Computed values

1. amorphous oxide with a metal composition of In:Ga:Zn = 2:1:3, O atom (bonded to 2 Ga and 2 Zn; 3.50 Å from the defect) at an O vacancy (charge +2; the missing O was bonded to 1 In, 1 Ga and 2 Zn; nearest metals Zn at 1.8 Å, In at 2.1 Å, Zn at 2.5 Å, Ga at 2.7 Å and Zn at 3.1 Å): DFT (r2SCAN) (remark: such values missed their lab check; a learned potential made the glass; includes a lasting rearrangement of the glass) C_Q (e²qQ/h) of ¹⁷O 3.03 MHz, EFG asymmetry parameter η 0.82
2. amorphous oxide with a metal composition of In:Ga:Zn = 1:1:4, O atom (bonded to 4 Zn at 1.94 to 1.97 Å), defect-free, melt-quenched sample 3: r2SCAN with semicore states (remark: such values missed their lab check; a learned potential made the glass) C_Q (e²qQ/h) of ¹⁷O -2.31 MHz